Calculated properties

Formula	Space group	System	Method	Remark	Result
the reaction Rh(C2H4)2(Cp)* → Rh(C2H4)2* + (Cp)* on Rh(111) precovered with 7.6 CO per nm²	-	1.57 nm² cell	harmonic transition-state theory on r2SCAN+rVV10//rev-vdW-DF2	the same calculation in rev-vdW-DF2 missed its lab check on clean surfaces' barriers; any barrier to entering the layer is left out; DFT didn't follow the whole path; the slab's lower magnetic state isn't used; may be too fast, as any rise to the separated fragments isn't counted	log10 of the reaction probability per collision from the gas (300 °C, if the layer doesn't block it) 0.0
Ga_Cd-doped wurtzite CdSe (P63mc, 6.25% of Cd sites, 1.1×10²¹ cm⁻³)	-	periodic dopant array, charge state q = 0, cell fixed to the undoped r2SCAN+rVV10 lattice, no SOC	r2SCAN meta-GGA	not checked against measurements	Fermi level above the conduction band edge (undoped host with as many electrons in rigid bands) 1.498 eV; density of states at the Fermi level (undoped host with as many electrons in rigid bands) 2.2e+21 per eV per cm³
adsorbed Bi monomer at a type-B step (triangular microfacet) on Hf(0001)	-	-	transition-state theory on PBEsol	the same calculation in r2SCAN+rVV10 missed its lab check on barriers; only a scale, as the barrier is under 3 kT	rate per path of hopping on the terrace (250 °C) 8.8e+10 s⁻¹; rate per path of hopping on the terrace (400 °C) 1.5e+11 s⁻¹
Si2N2O	Cmc21	Al on Si's site next to O on N's site, charge +1, spin 1/2, about C1 symmetry, nucleus: O with 2 Si at 1.61 to 1.64 Å, 2.72 Å from the atom with the most spin	DD-PBE0 on HSE06 geometries	-	isotropic ¹⁷O hyperfine coupling a -4.12 MHz; axial ¹⁷O hyperfine coupling b (A∥ = a + 2b) -5.23 MHz; quadrupole coupling eQVzz/h of ¹⁷O -5.43 MHz; net spin on the atom (in its Voronoi cell) 0.027 electrons
a-SiO2 with 1.4 free OH/nm²	-	one impact of a neutral 25 eV Ne atom, normal incidence, impact line 0.34 Å from an O atom 0.6 Å below the top and 1.46 Å from a Si atom 1.2 Å below the top, slab at 0 K, at peak force on the projectile	r2SCAN molecular dynamics	the total energy wasn't well conserved; one trajectory, not a mean; a learned potential made the glass	kinetic energy of the projectile 6.64 eV
aqueous conversion of [Zn(C3H4N2)2(OH)(H2O)]⁺ (tetrahedral, singlet, ligand bound by 2 ring N, protonated at ring N ×2) to [Zn(C3H4N2)2(OH)(H2O)2]⁺ (trigonal bipyramidal, singlet, ligand bound by 2 ring N, protonated at ring N ×2)	-	balanced by liquid water; ligand, in any protonation state: imidazole	ωB97M-V/SMD//B3LYP-D4 with 12 explicit outer waters and a learned potential's vibrations	not checked against measurements; unsure by about 10 kJ/mol	standard Gibbs energy change at 25 °C 26.0 kJ/mol
reaction Ir(acac)3(g) + 9/2 O2(g) → Ir(s) + 15 CO(g) + 21/2 H2(g)	-	acac: acetylacetonate	ωB97M(2) with measured sublimation enthalpies	the same calculation in ωB97M-V missed its lab check	reaction enthalpy at 298 K -4.98 eV
the reaction AlH(CH3)2Cl* + TiCl3* → Ti(CH3)Cl3* + AlH(CH3)Cl* on Al-terminated Al3Ti(110)	-	-	r2SCAN+rVV10//rev-vdW-DF2	the same calculation in rev-vdW-DF2 missed its lab check; may include the slab's own magnetism; a lower path, on which other bonds change too, may exist	activation barrier from the separately adsorbed reactants 0.86 eV
zinc-blende SiGe	-	point defect Tc_Si, an ordered alloy, charge 0, spin 1/2, about D2d symmetry, nucleus: Si with 4 Ge at 2.40 to 2.41 Å, 3.93 Å from the atom with the most spin, mean of 8 alike	HSE06 hybrid DFT	the isotropic part lacks core polarization	principal ²⁹Si hyperfine value (smallest in size) -1.96 MHz; principal ²⁹Si hyperfine value (middle in size) -2.21 MHz; principal ²⁹Si hyperfine value (largest in size) -2.94 MHz
c-boron nitride	-	point defect N_B, M_tot = 1 μ_B at q = +1, M_tot = 0 μ_B at q = 0	r2SCAN meta-GGA	-	mass-weighted displacement ΔQ between the charge states (+1/0) 0.97 amu^½ Å; largest displacement of an atom between the charge states (+1/0) 0.23 Å
3C-SiC(001)-2×1, otherwise H-covered	-	band of the Si-H stretch of SiH bonded to two C and Si (one mode per cell) beside the reacting site before the step C2H2(g) → C2H2* (at the two atoms of one dimer (bare Si and bare Si)), in-plane cell area of 1.5 nm²	r2SCAN+rVV10	-	mean length of the stretching bonds 1.482 Å; Cartesian force constant between the bond's two atoms (along the bond) 16.7 eV/Å²
an SnS-type monolayer of Ge2SSe (Ge and S above, Ge and Se below)	-	uniform polarization reversal at fixed lattice, s is the path length over all atoms	r2SCAN+rVV10	not checked against measurements; the gap closes away from the polar form, so it's sensitive to the k-mesh	energy relative to the start at s = 0.23 Å 136.9 meV per 4-atom cell; energy relative to the start at s = 0.44 Å 386.2 meV per 4-atom cell; energy relative to the start at s = 0.71 Å 328.0 meV per 4-atom cell; energy relative to the start at s = 0.9 Å 307.0 meV per 4-atom cell; energy relative to the start at s = 1.12 Å 480.5 meV per 4-atom cell; energy relative to the start at s = 1.35 Å 594.6 meV per 4-atom cell